the reaction MoO2Cl2* + B* → MoO2Cl* + BCl* on Mo(110) precovered with 23.2 B per nm², 1.12 nm² cell by rev-vdW-DF2 (remark: this method missed its lab check on clean surfaces' barriers; the barrier may be far too high, as the path may not begin at the reactant's lowest pose) → barrier height from the separately adsorbed reactants 2.32 eV